With MS2, we obtain for Mg2TiO4 [Fd-3m] (on the lattice of Mg2SiO4) a CBM effective mass of 2.04 mₑ.
With rSCAN, we obtain for Zn2SSe [R3m] a CBM effective mass of 0.17 mₑ.
With GGA-PBE, we obtain for LaYLu2O6 [P4/mmm, No. 123] a CBM effective mass of 0.69 mₑ.
With LDA, we obtain for ordered WSe1.5Te0.5 [P3m1, No. 156] (under an applied pressure of 8 GPa) a CBM effective mass of 0.38 mₑ.
With LDA, we obtain for Ga5AlP6 [Pm, No. 6] (remark: doubtful) a CBM effective mass of 0.19 mₑ.
With PBE+D3(BJ), we obtain for In4AlGaSe3S3 [Cm, No. 8] (+1% equibiaxial strain in (001)) a CBM effective mass of 0.25 mₑ.
Calculations on ordered LiI0.5Br0.5 [P4/mmm, No. 123] with r²SCAN yield a CBM effective mass of 0.36 mₑ.
Calculations on YOI [P4/nmm, No. 129] (same cell size and shape as BiOI) with PBE+D3(BJ) yield a CBM effective mass of 1.77 mₑ.
Calculations on ordered Hf0.25Ti0.75O2 [C2/m, No. 12] (shear strain of +3.6% between the [001] and [010] directions) with GFN1-xTB (tight binding) (remark: doubtful) yield a CBM effective mass of 1.30 mₑ.
With r²SCAN, we obtain for KInP2S7 [C2, No. 5] (+1.5% equibiaxial strain in (010)) (remark: doubtful) a CBM effective mass of 1.63 mₑ.
With GGA-PBE, we obtain for HfZr2Si3C6 [P31m, No. 157] (remark: doubtful) a CBM effective mass of 0.27 mₑ.
With PBEsol+U, we obtain for SrCaSn2O6 [P4/mmm] a CBM effective mass of 0.19 mₑ.
With GGA-PBE, we obtain for AlGaSnO5 [P2/m] a CBM effective mass of 0.28 mₑ.
Calculations on MgBi2TiS6 [R3, No. 146] with vdW-DF-cx yield a CBM effective mass of 1.08 mₑ.
Calculations on a sheet of In3Al2GaSe4Te2 (+0.75% uniaxial strain along a shortest lattice vector) with PBE+D4 yield a CBM effective mass of 0.21 mₑ.
Calculations on ordered Sc0.5In0.5N [P3m1, No. 156] with BLYP yield a CBM effective mass of 0.21 mₑ.
Calculations on ZrSnSSe3 [P3m1, No. 156] ((0001) plane strained biaxially by +2.4%, remaining dimensions unchanged) with r2SCAN+rVV10 yield a CBM effective mass of 0.45 mₑ.
Calculations on Si2GeO6 [C2] (+3% biaxial strain in the (001) plane) with LDA yield a CBM effective mass of 0.54 mₑ.
With GGA-PBEsol, we obtain for La2TaNbO8 [C2] (remark: doubtful) a CBM effective mass of 2.28 mₑ.
Calculations on BaK2S2 [P-3m1, No. 164] with GGA-PBEsol yield a CBM effective mass of 0.32 mₑ.
With optB88-vdW, we obtain for ordered MoS1.5Se0.5 [P21/m, No. 11] (uniaxial [010] strain of +1.5%, laterally clamped) (remark: doubtful) a CBM effective mass of 0.85 mₑ.
Calculations on Al4AsSb3 [I-42m] (+1.2% biaxial strain in the (001) plane) with PBE+D3(BJ) yield a CBM effective mass of 0.17 mₑ.
With r2SCAN+SOC, we obtain for SnSi7C8 [P3m1] (-1.2% biaxial strain in the (0001) plane) a CBM effective mass of 0.39 mₑ.
With GGA-PBE, we obtain for Ta2O5 [Cmmm] (+0.5% biaxial strain in the (100) plane) (remark: doubtful) a CBM effective mass of 0.42 mₑ.
Calculations on Zn5S3SeTe [Imm2] (-1% biaxial strain in the (001) plane) with WC yield a CBM effective mass of 0.14 mₑ.
Calculations on ordered BiSbSe1.5Te1.5 [R3m, No. 160] (+1% uniaxial deformation along [11-20]) with PBE+D3(BJ) (remark: doubtful: the gap is so narrow that the bands may be inverted) yield a CBM effective mass of 0.12 mₑ.
With GGA-PBE, we obtain for Mn2HfSnO6 [R3, No. 146] a CBM effective mass of 0.34 mₑ.
Calculations on Tl2LiBiCl6 [P4/mmm, No. 123] with GGA-PBEsol yield a CBM effective mass of 0.19 mₑ.
With rev-vdW-DF2, we obtain for Sc2Ge2S5 [P-3m1] a CBM effective mass of 0.38 mₑ.
Calculations on InScAl2N4 [Pm] with GGA-PBEsol yield a CBM effective mass of 0.27 mₑ.
Calculations on Ge4SSe3 [Cm] with r2SCAN+rVV10 yield a CBM effective mass of 0.25 mₑ.
Calculations on ordered Al2Hf0.5Ti0.5O5 [Amm2, No. 38] with GGA-PBEsol (remark: doubtful) yield a CBM effective mass of 3.94 mₑ.